Computed values

1. metal-ferroelectric-metal stack of (001)-oriented P4mm BaTiO₃ and Pt(001) electrodes at zero bias, 9 cation planes thick, ending in TiO2, fcc Pt strained to fit the film, abrupt single-domain model, polarity named as it started: LDA on r2SCAN+rVV10 geometries (remark: not checked against measurements; the film is so thin that its interfaces distort its middle; the film lost most of its polarization as it relaxed; carriers spilled into the film in r2SCAN+rVV10, so barriers and fields reflect a pinned band edge, not the interface) out-of-plane electric field in the film (negative if it opposes the polarization) -0.3 MV/cm
2. overall reaction Ru(CH₂CHCHCH₂)(CO)₃(g) + 4 NH₃(g) → Ru(s) + 4 HCN(g) + 3 CO(g) + 7 H₂(g): ωB97M(2) with measured sublimation enthalpies (remark: the same calculation in ωB97M-V missed its lab check) reaction enthalpy at 298 K 8.61 eV